{"compound": "FrSeO2F", "space_group": "P21/m", "method": "HSE", "computed electronic band gap [eV]": 5.37}
{"compound": "Rh4Ni3PtGe4", "space_group": "P-43m", "method": "PET-OMat-S (machine-learned potential)", "isotropic shear modulus μ (Hill approximation) [GPa]": 54.22, "Young's modulus E in the Hill approximation [GPa]": 146.1, "maximum zone-centre phonon frequency ω_max of the modelled cell [cm^-1]": 281.4, "E_mix (ref. RhPtGe and RhNiGe, both F-43m) [meV/atom]": 9.283, "Poisson's ratio (Voigt–Reuss–Hill average)": 0.348, "polycrystalline longitudinal sound velocity [km/s]": 4.870}
{"compound": "TaNb4VC3", "space_group": "P1", "system": "neutral vanadium vacancy, 36-atom cell", "method": "r²SCAN", "density of states within about 0.4 eV of the Fermi energy [states/eV per atom]": 0.478}
{"compound": "Na3Ba2CaSb2Bi", "space_group": "Amm2", "method": "HSE12s", "computed electronic band gap [eV]": 1.34}